Simulation summary

When SnPbS₂ (R3̄m) ((112̄0) in-plane biaxial strain of +1.5%) is calculated with DFT-LDA, the energy difference ΔE with respect to the unstrained lattice is 3.968 meV per atom and the average of the two in-plane principal stresses (tension taken as positive) is 1.747 GPa.

We ran DFT (PBEsol) on Ga₂InAs₂Sb (Imm2) (+2% biaxial (001) strain at constant perpendicular cell length) and found that its energy difference ΔE with respect to the unstrained lattice is 8.021 meV per atom and its average of the two in-plane principal stresses (tension taken as positive) is 2.338 GPa.

We ran PET-OMAD-S (machine-learned potential) on rutile tungsten(IV) oxide (P4₂/mnm) ((001) in-plane biaxial strain of -2.4%) and found that its energy difference ΔE with respect to the unstrained lattice is 22.96 meV per atom and its average of the two in-plane principal stresses (tension taken as positive) is -13.88 GPa.

When Cs2ClBr (C2/m) (+1.6% biaxial strain in the (001) plane) is calculated with PET-OMat-S (machine-learned potential), the energy difference ΔE with respect to the unstrained lattice is 1.490 meV per atom and the average of the two in-plane principal stresses (tension taken as positive) is 0.306 GPa.

We ran PET-OMAD-S (machine-learned potential) on MoW₃O₁₂ (I4mm) ((001) in-plane biaxial strain of -0.5%) and found that its energy difference ΔE with respect to the unstrained lattice is 0.906 meV per atom and its average of the two in-plane principal stresses (tension taken as positive) is -2.081 GPa.

When Ir₃NdB₂ (P6/mmm) (+1.2% uniaxial strain parallel to [112̄0]) is calculated with MACE-MPA-0 (machine-learned potential), the energy difference ΔE with respect to the unstrained lattice is 1.923 meV per atom and the uniaxial stress (tension positive) is 3.669 GPa.

When HgCdSeTe (Pmm2) ((001) in-plane biaxial strain of -2%) is calculated with r²SCAN+rVV10, the energy difference ΔE with respect to the unstrained lattice is 3.203 meV per atom and the average of the two in-plane principal stresses (tension taken as positive) is -0.804 GPa.

We ran MACE-MPA-0 (machine-learned potential) on Zr5CN4 (C2/m) (+2% biaxial strain in the (100) plane) and found that its energy difference ΔE with respect to the unstrained lattice is 14.36 meV per atom and its average of the two in-plane principal stresses (tension taken as positive) is 8.996 GPa.

We ran DFT (r2SCAN) on AlSc₂InN₄ (P4̄m2) ((001) in-plane biaxial strain of +1.5%) and found that its energy difference ΔE with respect to the unstrained lattice is 2.089 meV per atom and its average of the two in-plane principal stresses (tension taken as positive) is 1.590 GPa.

When YRu2P2 (I4/mmm) (-2% uniaxial strain along [001]) is calculated with PET-OMat-S (machine-learned potential), the energy difference ΔE with respect to the unstrained lattice is 4.407 meV per atom and the uniaxial stress (tension positive) is -4.492 GPa.

We ran GFN1-xTB (tight binding) on AlGa₂As₃ (Imm2) ((001) in-plane biaxial strain of -1%) and found that its energy difference ΔE with respect to the unstrained lattice is 1.236 meV per atom and its average of the two in-plane principal stresses (tension taken as positive) is -0.871 GPa.

We ran PET-MAD-S 1.6 (machine-learned potential) on Co₉NbTi₂ (Cmmm) (+2.4% uniaxial strain parallel to [100]) and found that its energy difference ΔE with respect to the unstrained lattice is 5.990 meV per atom and its uniaxial stress (tension positive) is 6.837 GPa.